Computed values

With DFT-PBE, we obtain for monoclinic GeSi$_2$N$_4$ [P2$_1$/m] (remark: doubtful: it includes the strain energy of another functional's geometry) a formation energy per atom of -0.8 eV per atom.

Calculations on trigonal Ta$_4$CN [P312] with DFT-PBEsol yield a formation energy per atom of -0.9 eV per atom.

Calculations on SrPbSn [P63/mmc] with MACE-MPA-0 (machine-learned potential) yield a formation energy per atom of -0.4 eV per atom.

Calculations on orthorhombic InGaZnO$_4$ [Imma] with SevenNet-0 (machine-learned potential) yield a formation energy per atom of -1.6 eV per atom.

Calculations on monoclinic W$_2$V$_2$S$_7$Se [Pm] with PBE+D3(BJ) yield a formation energy per atom of -0.9 eV per atom.

With DFT-PBEsol, we obtain for monoclinic Ga$_8$P$_3$As$_3$Sb$_2$ [Pm] a formation energy per atom of -0.3 eV per atom.

With optB86b-vdW, we obtain for a two-dimensional (2D) nanosheet of VFeCl$_6$ (remark: doubtful: it includes the strain energy of another functional's geometry) a formation energy per atom of -1.1 eV per atom.

Calculations on orthorhombic IrRuGeSi [Pmn2$_1$] with DFT-r2SCAN (remark: doubtful: it includes the strain energy of another functional's geometry) yield a formation energy per atom of -0.5 eV per atom.